Calculated properties

Crystal & Space group & Functional & Remark & Result \\
\hline
ZrFe2Ge2 (zirconium iron germanide) & I4/mmm & r²SCAN & - & G 64 GPa; Young's modulus 168 GPa \\
IrLi2Se5Te & P2_12_12_1 & r²SCAN & - & mean atomic volume 21.2 A^3/atom \\
RbCoO2 (rubidium cobalt oxide) & P-1 & r2SCAN+U & - & maximum magnetic moment on an individual atom 2.72 μB; magnetisation μ0M 0.23 T; energy by which FM order is favored over the best competing order -226 meV per magnetic atom \\
Bi2TeSe6 & R-3m & r2SCAN+rVV10 & - & mean atomic volume 27.6 A^3/atom \\
1T-Se2V & P-3m1 & r2SCAN+rVV10 & the magnetic order is undecided & maximum magnetic moment on an individual atom 1.23 μB; magnetisation μ0M 0.20 T; Fermi-level spin polarization magnitude 82 %; energy by which FM order is favored over the best competing order 3 meV per magnetic atom \\
SeTe2V3 & R-3m & r2SCAN+rVV10 & - & mean atomic volume 21.1 A^3/atom \\
Li4Mo5N12NbV2 & P321 & r²SCAN & - & net spin moment 0.05 μB per atom \\
Y7Ge (yttrium germanide) & Pnma & r²SCAN & - & net spin moment 0.45 μB per atom \\